Relaxed structures from a DFT study of S on As's site in Ga3AlAs4 (P-43m)

They can include metastable forms and reference structures, such as a clean host or a free molecule. Learned potentials proposed many of the starting structures, and made any amorphous part.

A periodic cell (Al6As23Ga18S, charge +1), relaxed in r2SCAN with forces of up to 0.11 eV/Å left:
48
Lattice="-5.6712 -5.6712 5.6712 -5.6712 5.6712 5.6712 -5.6712 0 -11.3425" pbc="T T T"
As -7.068 -1.392 -9.922
As -7.086 1.391 -7.093
Ga -8.488 -2.827 -5.703
Al -5.673 -0.005 -5.657
Ga -8.51 2.836 -5.685
Al -11.313 -5.631 -5.64
S -9.923 -4.249 -4.257
As -9.924 1.417 -4.258
As -7.099 -1.437 -4.244
As -4.257 1.412 -4.238
Ga -11.375 -2.823 -2.821
Ga -8.503 0.009 -2.841
Ga -2.826 -0.007 -2.82
Ga -11.349 2.837 -2.843
As -7.095 -4.239 -1.437
As -15.594 -1.389 -1.397
As -9.904 -1.439 -1.438
As -4.256 -1.413 -1.414
As -12.765 1.393 -1.425
As -7.085 1.418 -1.422
As -9.943 4.266 -1.429
Ga -8.511 -2.851 0.011
Al -11.326 -0.006 -0.02
Al -5.674 0.003 0.004
Ga -8.491 2.849 -0.013
As -12.759 -1.41 1.386
As -7.087 -1.424 1.41
As -9.911 1.415 1.394
As -4.266 1.419 1.438
As -7.083 4.27 1.413
Ga -5.675 -2.853 2.816
Ga -11.348 -2.827 2.839
Ga -14.153 -0.028 2.846
Ga -8.502 -0.003 2.827
Ga -2.848 -0.017 2.838
Ga -11.319 2.827 2.825
Ga -5.682 2.856 2.847
As -9.926 -1.412 4.249
As -7.071 -4.247 4.271
As -4.281 -1.436 4.261
As -7.087 1.418 4.25
Ga -8.527 -2.851 5.665
Al -11.342 0.004 5.657
Al -5.673 0.011 5.669
Ga -8.489 2.852 5.659
As -7.084 -1.433 7.06
As -9.91 1.422 7.07
Ga -8.509 -0.015 8.488

A periodic cell (Al6As23Ga18S, charge -1), relaxed in r2SCAN with forces of up to 0.11 eV/Å left:
48
Lattice="-5.6712 -5.6712 5.6712 -5.6712 5.6712 5.6712 -5.6712 0 -11.3425" pbc="T T T"
As -7.044 -1.379 -9.952
Ga -8.498 -0.049 -8.48
As -7.097 1.338 -7.069
As -9.942 -1.452 -7.048
Ga -8.509 -2.887 -5.668
Al -5.684 -0.03 -5.663
Ga -8.537 2.75 -5.65
S -9.852 -4.345 -4.314
As -7.101 -1.452 -4.247
As -9.973 1.383 -4.207
Ga -8.481 0.001 -2.827
Ga -2.809 0.004 -2.832
Ga -11.362 2.857 -2.828
Ga -12.158 -1.994 -2
As -15.567 -1.431 -1.428
As -9.783 -1.449 -1.427
As -4.246 -1.408 -1.427
As -12.77 1.421 -1.443
As -7.058 1.439 -1.423
As -9.925 4.28 -1.444
Al -11.35 -0.098 -0.111
Ga -8.463 -2.854 0.007
Al -16.898 0.029 0.017
Al -5.661 0.011 0.003
Ga -8.506 2.843 -0.016
As -9.908 -4.264 1.413
As -12.762 -1.454 1.393
As -7.077 -1.407 1.425
As -9.96 1.412 1.364
As -4.24 1.403 1.435
As -7.072 4.271 1.393
Ga -11.325 -2.824 2.823
Ga -5.674 -2.821 2.835
Ga -14.156 -0.038 2.784
Ga -8.522 0.038 2.802
Ga -11.316 2.828 2.82
Ga -5.668 2.851 2.825
As -9.913 -1.408 4.229
As -12.758 1.407 4.21
As -7.086 1.431 4.233
As -7.044 -4.263 4.271
Al -11.333 0.021 5.639
Ga -8.516 -2.854 5.652
Al -5.692 -0.002 5.676
Ga -8.488 2.859 5.658
As -7.096 -1.429 7.004
As -9.946 1.464 7.063
Ga -8.504 -0.01 8.438

A periodic cell (Al6As23Ga18S, charge -1), relaxed in r2SCAN with forces of up to 0.13 eV/Å left:
48
Lattice="-5.6712 -5.6712 5.6712 -5.6712 5.6712 5.6712 -5.6712 0 -11.3425" pbc="T T T"
As -7.121 -1.423 -9.884
As -7.051 1.399 -7.12
As -9.945 4.251 -7.065
Ga -8.514 -2.644 -5.687
Ga -8.454 2.824 -5.703
Al -5.642 0.024 -5.63
S -10.037 -3.822 -4.311
As -7.09 -1.35 -4.2
As -9.955 1.479 -4.214
Ga -11.407 -2.653 -2.791
Ga -2.796 0.023 -2.751
Ga -8.536 0.055 -2.802
Ga -5.658 2.832 -2.789
Ga -5.747 -2.858 -2.729
Ga -11.451 2.815 -2.715
As -9.928 -1.357 -1.357
As -4.281 -1.391 -1.384
As -7.093 1.435 -1.363
As -12.887 1.387 -1.328
As -9.975 4.208 -1.334
Ga -8.457 -2.874 -0.016
Al -11.386 0.015 0.067
Al -5.682 0.011 0.052
Ga -8.521 2.839 0.06
Al -16.78 -0.042 0.297
As -12.739 -1.456 1.448
As -4.263 1.46 1.434
As -7.098 4.289 1.44
As -9.889 -4.241 1.48
As -7.113 -1.409 1.456
As -9.966 1.447 1.47
Ga -14.972 -0.621 2.105
Ga -2.854 0.024 2.822
Ga -5.697 2.869 2.846
Ga -5.729 -2.836 2.902
Ga -8.555 -0.001 2.854
As -12.929 1.323 4.136
As -9.945 -1.398 4.306
As -4.315 -1.323 4.25
As -7.131 1.454 4.253
As -6.995 -4.312 4.413
Al -11.439 0.083 5.631
Ga -8.489 -2.824 5.68
Al -5.705 0.085 5.701
Ga -8.55 2.859 5.695
As -7.144 -1.321 7.108
As -10.003 1.457 7.1
Ga -8.617 0.026 8.519

A periodic cell (Al12As47Ga36S, charge +1), relaxed in r2SCAN:
96
Lattice="5.6712 11.3425 5.6712 5.6712 5.6712 -11.3425 -5.6712 11.3425 -5.6712" pbc="T T T"
As 1.395 15.596 -12.762
Ga 2.847 14.182 -11.34
Al 0.002 17.016 -11.328
Ga 2.834 19.843 -11.326
As 4.257 9.917 -9.942
As 1.418 12.758 -9.927
As -1.418 15.592 -9.926
As 4.256 15.601 -9.921
As 1.417 18.426 -9.917
As 7.092 18.428 -9.919
As 4.256 21.265 -9.925
As 7.087 24.09 -9.925
Ga 5.638 8.532 -8.479
Ga 2.842 11.343 -8.497
Ga 0.001 14.182 -8.501
Ga 5.677 14.183 -8.503
Ga 2.838 17.012 -8.497
Ga 0 19.847 -8.504
Ga 5.669 19.844 -8.505
Ga 2.835 22.68 -8.506
Ga 5.667 25.502 -8.511
As 4.257 7.069 -7.095
As 1.416 9.921 -7.09
As 7.103 9.915 -7.096
As -1.425 12.739 -7.084
As 4.262 12.76 -7.088
As 1.414 15.597 -7.08
As 7.09 15.601 -7.081
As 4.254 18.43 -7.084
As 1.415 21.265 -7.088
As 7.083 21.267 -7.086
As 4.253 24.096 -7.086
Al 0.002 5.669 -5.672
Ga 2.84 8.511 -5.668
Al 0.015 11.344 -5.668
Al 5.676 11.343 -5.674
Ga -2.809 14.203 -5.704
Ga 2.839 14.177 -5.671
Ga 8.523 14.192 -5.675
Al -0.003 17.014 -5.666
Al 5.666 17.011 -5.67
Ga 2.827 19.842 -5.672
Ga 8.49 19.841 -5.674
Al 5.669 22.682 -5.669
Al -5.645 11.37 -5.645
As 1.415 7.086 -4.251
As -1.42 9.926 -4.275
As 4.263 9.925 -4.256
S -4.257 12.748 -4.258
As 1.425 12.755 -4.253
As 7.104 12.763 -4.263
As 4.255 15.595 -4.255
As 7.081 18.427 -4.253
As 4.251 21.263 -4.258
As -1.425 15.586 -4.24
As 9.95 15.618 -4.245
As 1.407 18.434 -4.238
Ga 2.846 5.671 -2.829
Ga 0.002 8.511 -2.824
Ga -2.803 11.297 -2.802
Ga 2.846 11.34 -2.833
Ga 0.017 14.172 -2.836
Ga 5.67 14.171 -2.844
Ga 2.835 17.009 -2.836
Ga 8.493 17.006 -2.84
Ga 5.665 19.847 -2.837
Ga -0.003 19.863 -2.818
Ga 2.83 22.678 -2.848
As 1.399 4.247 -1.413
As -1.42 7.082 -1.419
As 4.254 7.089 -1.409
As 1.422 9.928 -1.415
As -1.422 12.769 -1.422
As 4.258 12.759 -1.417
As 1.417 15.594 -1.415
As 7.083 15.591 -1.419
As -1.413 18.428 -1.412
As 4.255 18.425 -1.417
As 1.427 21.289 -1.39
Al 0.003 5.681 0.005
Ga 2.84 8.511 0.007
Al 0.003 11.335 0.002
Al 5.673 11.34 -0.005
Ga 2.837 14.172 0
Ga 8.505 14.176 -0.006
Al -0.001 17.005 -0.001
Ga 2.831 19.829 -0.002
As 1.417 7.092 1.418
As 4.262 9.931 1.42
As 7.088 12.757 1.411
As 4.256 15.595 1.412
Ga 2.835 5.684 2.835
Ga 2.845 11.335 2.845
Ga 5.668 14.17 2.821
Ga 2.835 17.002 2.835
As 4.272 12.767 4.273

A periodic cell (Al6As23Ga18S, charge +1), relaxed in HSE06:
48
Lattice="-5.6712 -5.6712 5.6712 -5.6712 5.6712 5.6712 -5.6712 0 -11.3425" pbc="T T T"
As -7.068 -1.392 -9.922
As -7.086 1.391 -7.093
Ga -8.488 -2.827 -5.703
Al -5.673 -0.005 -5.657
Ga -8.51 2.836 -5.685
Al -11.313 -5.631 -5.64
S -9.923 -4.249 -4.257
As -9.924 1.417 -4.258
As -7.099 -1.437 -4.244
As -4.257 1.412 -4.238
Ga -11.375 -2.823 -2.821
Ga -8.503 0.009 -2.841
Ga -2.826 -0.007 -2.82
Ga -11.349 2.837 -2.843
As -7.095 -4.239 -1.437
As -15.594 -1.389 -1.397
As -9.904 -1.439 -1.438
As -4.256 -1.413 -1.414
As -12.765 1.393 -1.425
As -7.085 1.418 -1.422
As -9.943 4.266 -1.429
Ga -8.511 -2.851 0.011
Al -11.326 -0.006 -0.02
Al -5.674 0.003 0.004
Ga -8.491 2.849 -0.013
As -12.759 -1.41 1.386
As -7.087 -1.424 1.41
As -9.911 1.415 1.394
As -4.266 1.419 1.438
As -7.083 4.27 1.413
Ga -5.675 -2.853 2.816
Ga -11.348 -2.827 2.839
Ga -14.153 -0.028 2.846
Ga -8.502 -0.003 2.827
Ga -2.848 -0.017 2.838
Ga -11.319 2.827 2.825
Ga -5.682 2.856 2.847
As -9.926 -1.412 4.249
As -7.071 -4.247 4.271
As -4.281 -1.436 4.261
As -7.087 1.418 4.25
Ga -8.527 -2.851 5.665
Al -11.342 0.004 5.657
Al -5.673 0.011 5.669
Ga -8.489 2.852 5.659
As -7.084 -1.433 7.06
As -9.91 1.422 7.07
Ga -8.509 -0.015 8.488

A periodic cell (Al6As23Ga18S, charge -1), relaxed in HSE06:
48
Lattice="-5.6712 -5.6712 5.6712 -5.6712 5.6712 5.6712 -5.6712 0 -11.3425" pbc="T T T"
As -7.119 -1.419 -9.887
As -7.036 1.4 -7.133
As -9.941 4.247 -7.063
Ga -8.519 -2.643 -5.677
Ga -8.442 2.824 -5.709
Al -5.645 0.027 -5.624
Al -11.367 0.079 -5.636
S -10.036 -3.813 -4.309
As -7.082 -1.357 -4.194
As -9.951 1.491 -4.216
Ga -11.404 -2.644 -2.791
Ga -8.543 0.048 -2.807
Ga -2.794 0.031 -2.75
Ga -5.654 2.827 -2.784
Ga -5.765 -2.875 -2.713
Ga -11.451 2.82 -2.713
As -4.287 -1.392 -1.396
As -7.102 1.43 -1.367
As -9.92 -1.365 -1.345
As -12.885 1.394 -1.322
As -9.972 4.211 -1.324
Ga -8.436 -2.886 -0.027
Al -5.686 0.008 0.047
Al -11.382 0.02 0.068
Ga -8.52 2.838 0.066
Al -16.766 -0.047 0.304
As -4.272 1.466 1.427
As -7.095 4.299 1.436
As -9.881 -4.235 1.47
As -12.73 -1.458 1.45
As -7.118 -1.408 1.455
As -9.972 1.451 1.479
Ga -14.968 -0.636 2.11
Ga -2.857 0.032 2.814
Ga -5.732 -2.838 2.902
Ga -8.552 0.006 2.861
Ga -5.705 2.869 2.851
As -12.958 1.289 4.11
As -4.307 -1.324 4.244
As -9.952 -1.387 4.311
As -7.132 1.451 4.27
As -6.988 -4.321 4.414
Al -11.452 0.101 5.62
Ga -8.492 -2.828 5.668
Ga -8.557 2.865 5.698
As -7.156 -1.318 7.1
As -10.006 1.452 7.097
Ga -8.615 0.035 8.523

A periodic cell (Al6As23Ga18S, net moment 1 μB), relaxed in HSE06:
48
Lattice="-5.6712 -5.6712 5.6712 -5.6712 5.6712 5.6712 -5.6712 0 -11.3425" pbc="T T T"
As -7.068 -1.398 -9.933
As -7.081 1.401 -7.108
Ga -8.491 -2.812 -5.712
Al -5.678 -0.003 -5.669
Ga -8.508 2.841 -5.696
Al -11.296 -5.639 -5.634
S -9.919 -4.267 -4.264
As -7.096 -1.432 -4.254
As -9.925 1.404 -4.266
As -4.251 1.409 -4.247
Ga -11.372 -2.799 -2.84
Ga -8.507 -0.007 -2.845
Ga -2.819 -0.008 -2.828
Ga -11.351 2.837 -2.845
Ga -5.676 2.833 -2.839
As -7.106 -4.254 -1.454
As -15.601 -1.39 -1.404
As -9.915 -1.435 -1.43
As -4.255 -1.421 -1.42
As -12.773 1.395 -1.432
As -7.086 1.409 -1.428
As -9.947 4.269 -1.432
Ga -8.507 -2.855 0.001
Al -11.341 -0.013 -0.03
Al -5.671 0.006 -0.007
Ga -8.492 2.846 -0.024
As -12.754 -1.417 1.382
As -7.09 -1.42 1.4
As -9.926 1.421 1.382
As -4.262 1.409 1.428
As -7.079 4.251 1.407
Ga -5.688 -2.862 2.809
Ga -14.163 -0.051 2.824
Ga -8.515 0.007 2.812
Ga -2.84 -0.026 2.837
Ga -11.323 2.826 2.823
Ga -5.675 2.836 2.841
As -9.927 -1.418 4.241
As -4.286 -1.439 4.248
As -7.091 1.41 4.243
As -7.063 -4.259 4.279
Al -11.355 0 5.645
Ga -8.532 -2.865 5.655
Al -5.675 0 5.668
Ga -8.491 2.839 5.655
As -7.103 -1.428 7.054
As -9.929 1.422 7.058
Ga -8.52 -0.01 8.482

A periodic cell (Al6As23Ga18S, charge +1), relaxed in DD-RSH-CAM:
48
Lattice="-5.6712 -5.6712 5.6712 -5.6712 5.6712 5.6712 -5.6712 0 -11.3425" pbc="T T T"
As -7.064 -1.388 -9.927
As -7.082 1.387 -7.09
Ga -8.488 -2.827 -5.703
Al -5.674 -0.004 -5.657
Ga -8.51 2.836 -5.686
Al -11.314 -5.63 -5.64
S -9.927 -4.253 -4.26
As -9.928 1.413 -4.261
As -7.094 -1.433 -4.249
As -4.261 1.408 -4.242
Ga -11.375 -2.823 -2.822
Ga -8.503 0.008 -2.842
Ga -2.826 -0.008 -2.821
Ga -11.349 2.837 -2.843
As -7.091 -4.243 -1.434
As -15.599 -1.384 -1.392
As -9.909 -1.434 -1.432
As -4.261 -1.409 -1.409
As -12.761 1.389 -1.422
As -7.081 1.414 -1.418
As -9.948 4.271 -1.423
Ga -8.511 -2.852 0.01
Al -11.326 -0.005 -0.019
Al -5.674 0.004 0.004
Ga -8.491 2.849 -0.013
As -12.755 -1.406 1.382
As -7.083 -1.42 1.406
As -9.915 1.411 1.391
As -4.269 1.415 1.434
As -7.079 4.274 1.408
Ga -5.674 -2.852 2.816
Ga -11.347 -2.827 2.838
Ga -14.153 -0.029 2.846
Ga -8.502 -0.004 2.827
Ga -2.848 -0.018 2.838
Ga -11.319 2.827 2.824
Ga -5.682 2.856 2.847
As -7.067 -4.252 4.274
As -9.93 -1.407 4.254
As -4.285 -1.432 4.267
As -7.082 1.414 4.254
Ga -8.528 -2.852 5.665
Al -11.342 0.006 5.658
Al -5.673 0.012 5.67
Ga -8.489 2.851 5.658
As -7.079 -1.429 7.055
As -9.914 1.418 7.066
Ga -8.509 -0.016 8.487

A periodic cell (Al6As23Ga18S, charge -1), relaxed in DD-RSH-CAM:
48
Lattice="-5.6712 -5.6712 5.6712 -5.6712 5.6712 5.6712 -5.6712 0 -11.3425" pbc="T T T"
As -7.117 -1.415 -9.892
As -7.032 1.397 -7.129
As -9.945 4.251 -7.059
Ga -8.52 -2.647 -5.673
Ga -8.439 2.83 -5.706
Al -5.644 0.03 -5.62
Al -11.365 0.082 -5.635
S -10.03 -3.825 -4.304
As -7.079 -1.355 -4.196
As -9.953 1.495 -4.217
Ga -11.399 -2.649 -2.792
Ga -8.544 0.048 -2.808
Ga -5.653 2.829 -2.78
Ga -5.773 -2.882 -2.713
Ga -2.795 0.029 -2.747
Ga -11.45 2.826 -2.71
As -4.295 -1.394 -1.395
As -7.099 1.426 -1.364
As -9.921 -1.363 -1.341
As -12.885 1.391 -1.32
As -9.97 4.222 -1.319
Ga -8.435 -2.893 -0.035
Al -5.685 0.007 0.047
Al -11.381 0.022 0.065
Ga -8.516 2.84 0.066
Al -16.766 -0.044 0.304
As -7.116 -1.411 1.448
As -4.274 1.463 1.424
As -7.091 4.304 1.434
As -9.882 -4.235 1.47
As -12.724 -1.446 1.455
As -9.975 1.451 1.474
Ga -14.959 -0.619 2.12
Ga -2.857 0.031 2.815
Ga -5.734 -2.84 2.903
Ga -8.553 0.004 2.857
Ga -5.705 2.869 2.851
As -12.974 1.268 4.094
As -4.311 -1.323 4.249
As -9.954 -1.383 4.316
As -7.131 1.446 4.269
As -6.984 -4.328 4.421
Al -11.459 0.102 5.612
Ga -8.49 -2.828 5.668
Ga -8.557 2.864 5.696
As -7.15 -1.316 7.098
As -10.015 1.45 7.088
Ga -8.618 0.034 8.519

A periodic cell (Al6As23Ga18S, net moment 1 μB), relaxed in DD-RSH-CAM:
48
Lattice="-5.6712 -5.6712 5.6712 -5.6712 5.6712 5.6712 -5.6712 0 -11.3425" pbc="T T T"
As -7.063 -1.394 -9.938
As -7.077 1.397 -7.105
Ga -8.491 -2.812 -5.712
Al -5.678 -0.002 -5.668
Ga -8.508 2.841 -5.696
Al -11.296 -5.637 -5.633
S -9.923 -4.271 -4.267
As -7.092 -1.428 -4.259
As -9.928 1.4 -4.27
As -4.255 1.405 -4.251
Ga -11.372 -2.799 -2.84
Ga -8.507 -0.008 -2.845
Ga -2.819 -0.009 -2.829
Ga -11.351 2.837 -2.846
Ga -5.676 2.833 -2.839
As -15.606 -1.385 -1.398
As -9.919 -1.43 -1.425
As -4.259 -1.417 -1.415
As -12.768 1.391 -1.428
As -7.082 1.405 -1.424
As -9.951 4.274 -1.426
Ga -8.507 -2.856 0
Al -11.341 -0.012 -0.029
Al -5.671 0.007 -0.006
Ga -8.492 2.845 -0.024
As -12.749 -1.413 1.377
As -7.086 -1.416 1.396
As -9.93 1.417 1.378
As -4.266 1.405 1.425
As -7.075 4.255 1.402
Ga -5.688 -2.862 2.808
Ga -14.163 -0.053 2.823
Ga -8.515 0.006 2.812
Ga -2.84 -0.027 2.837
Ga -11.323 2.826 2.823
Ga -5.675 2.837 2.84
As -9.932 -1.413 4.246
As -12.773 1.413 4.221
As -7.086 1.406 4.246
As -7.059 -4.263 4.282
As -4.291 -1.434 4.253
Al -11.355 0.001 5.646
Ga -8.532 -2.865 5.655
Al -5.675 0.002 5.669
Ga -8.491 2.838 5.654
As -7.098 -1.424 7.049
As -9.933 1.418 7.055
Ga -8.52 -0.011 8.482
